First-principles data

PW6B95-D3(BJ)//ωB97X-D3(BJ) predicts that the gas-phase ligand exchange Sc(Me-amd)3 + BH3 → ScH(Me-amd)2 + BH2N(C(CH3)(NCH3))(CH3) (Me-amd: N,N'-dimethylacetamidinate) (remark: not checked against measurements) has a reaction enthalpy at 298 K of 33.0 kJ/mol.
CCSD(T)//ωB97X-D3(BJ) predicts that the gas-phase reaction RuF5 + HI → RuF4I + HF (remark: the same calculation in ωB97M-V missed its lab check on transition metals' reaction enthalpies) has a reaction enthalpy at 298 K of -135.6 kJ/mol.
ωB97M-V//ωB97X-D3(BJ) gives the gas-phase formation of MoO(C2H5)Cl2 and Al(C2H5)2Cl from MoOCl3 and Al(C2H5)3 via ligand exchange (remark: not checked against measurements) a reaction enthalpy at 298 K of -100.6 kJ/mol, a Gibbs energy of reaction at 100 °C and 1 bar of -100.0 kJ/mol, a Gibbs energy of reaction at 200 °C and 1 bar of -100.4 kJ/mol, a Gibbs energy of reaction at 300 °C and 1 bar of -100.9 kJ/mol and a Gibbs energy of reaction at 400 °C and 1 bar of -101.4 kJ/mol.
CCSD(T)//ωB97X-D3(BJ) gives the gas-phase protolysis WH3Cl3 + H2 → WH4Cl2 + HCl (remark: the same calculation in ωB97M-V missed its lab check on transition metals' reaction enthalpies) a reaction enthalpy at 298 K of 94.6 kJ/mol.
r2SCAN-D4//ωB97X-D3(BJ) gives the reaction AlH(CH3)2 + HN(CH3)2 → AlH(N(CH3)2)(CH3) + CH4 in the gas phase a reaction enthalpy at 298 K of -105.4 kJ/mol.
r2SCAN-D4//ωB97X-D3(BJ) predicts that the gas-phase formation of Hf(CH3)3Cl and Al(CH3)2Cl from Hf(CH3)2Cl2 and Al(CH3)3 via ligand exchange (remark: not checked against measurements) has a reaction enthalpy at 298 K of 35.4 kJ/mol.
PBE0-D3(BJ)//ωB97X-D3(BJ) predicts that the gas-phase oxygen transfer Rh(acac)(cod) + N2O → RhO(acac)(cod) + N2 (acac: acetylacetonate, cod: 1,5-cyclooctadiene) (remark: the same calculation in ωB97M-V missed its lab check on transition metals' reaction enthalpies) has a reaction enthalpy at 298 K of 56.6 kJ/mol.
ωB97M-V//ωB97X-D3(BJ) gives the gas-phase reaction TiCl4 + PH3 → Ti(PH2)Cl3 + HCl (remark: this method missed its lab check on transition metals' reaction enthalpies) a reaction enthalpy at 298 K of 112.9 kJ/mol, a Gibbs energy of reaction at 100 °C and 1 bar of 105.6 kJ/mol, a Gibbs energy of reaction at 200 °C and 1 bar of 103.5 kJ/mol, a Gibbs energy of reaction at 300 °C and 1 bar of 101.3 kJ/mol and a Gibbs energy of reaction at 400 °C and 1 bar of 98.9 kJ/mol.